Calculated properties

Crystal & Symmetry & Functional & Result \\
\hline
ReIr$_{2}$ & Cmcm, orthorhombic & DFT-r2SCAN & Re 5d partial density of states at the Fermi level per eV per Re atom 0.46; Ir 5d partial density of states at the Fermi level per eV per Ir atom 0.48 \\
C$_{24}$H$_{16}$HgMn$_{2}$N$_{4}$S$_{6}$Sb$_{2}$ & P$\bar{1}$, triclinic & r²SCAN+rVV10 & m$_{e}$* (14° from [101]) 3.6 m_e; m$_{e}$* (10° from [110]) 4.9 m_e; m$_{e}$* (22° from [1$\bar{1}$$\bar{1}$]) 27 m_e \\
LiTaO3 & Pnma & DFT-r2SCAN & conduction-band effective mass along b 0.55 m_e; effective electron mass in the a direction 0.80 m_e; electron effective mass along c 0.87 m_e \\
Mg$_{4}$PdGa$_{3}$ & Pmm2, orthorhombic & DFT-r2SCAN & nearest-neighbour bond length d(Pd–Ga) 2.57 Å; Ga–Ga nearest-neighbor distance 2.63 Å; nearest-neighbour bond length d(Mg–Pd) 2.70 Å; nearest-neighbour bond length d(Mg–Ga) 2.75 Å \\
CaIrGe$_{2}$Si & I4mm, tetragonal & DFT-r2SCAN & unscreened free-carrier plasma energy ħω_p 4.50 eV; minimum unscreened plasma energy over polarizations 4.11 eV; energy of the lowest plasmon mode 17.45 eV; plasmonic quality factor −ε$_{1}$/ε$_{2}$ at 633 nm 0.60; total solar absorptance of an opaque surface 40 %; daylight transmittance of a 10 nm film 31 % \\
K$_{3}$AgMo$_{2}$O$_{8}$ & P$\bar{3}$m1, trigonal & DFT-r2SCAN & heat of formation -2.03 eV atom⁻¹ \\
YAlF$_{6}$ & Fm$\bar{3}$m, cubic & DFT-r2SCAN & average net Bader charge per Y atom 2.45 e; average net Bader charge per Al atom 2.65 e; average net Bader charge per F atom -0.85 e \\
Ba$_{5}$La & Cm, monoclinic & DFT-r2SCAN & DOS at E$_{F}$ 0.82 per eV per atom \\
Ru$_{2}$TaSn & I4/mmm, tetragonal & DFT-r2SCAN & unscreened free-carrier plasma energy ħω_p 4.07 eV; minimum unscreened plasma energy over polarizations 1.70 eV; energy of the lowest plasmon mode 21.13 eV; total solar absorptance of an opaque surface 47 %; daylight transmittance of a 10 nm film 16 %; width of the photon-energy range with hyperbolic dispersion 0.79 eV \\
barium tetraphosphate (Ba$_{3}$P$_{4}$O$_{13}$) & P$\bar{1}$, triclinic & DFT-HSE06 & calculated band gap 7.12 eV \\
Mo$_{3}$MnB$_{4}$ & Pmm2, orthorhombic & DFT-r2SCAN & imaginary part of the interband dielectric function at 3 eV 15; imaginary part of the interband dielectric function at 5 eV 15 \\
tin(II) phosphate (Sn$_{3}$(PO$_{4}$)$_{2}$) & P2$_{1}$/c, monoclinic & DFT-r2SCAN & m$_{e}$* (4° from [10$\bar{1}$]) 0.92 m_e; conduction-band effective mass along b 1.1 m_e; m$_{e}$* (19° from [101]) 1.3 m_e \\